Crystal & Theory & Ideal work of separation [J/m^2] & Shortest interatomic distance across the interface [Å] & Interfacial dipole energy [eV] \\
\hline
cubic Cs2SnCl6 (111) with a cubic ZrO2 (111) overlayer & r2SCAN+rVV10 & 0.382 & 3.08 & 0.879 \\
cubic BaSnO3 (110) with a trigonal Mg3Nb6O11 (01-12) overlayer & r2SCAN+rVV10 & 2.92 & 1.90 & -0.953 \\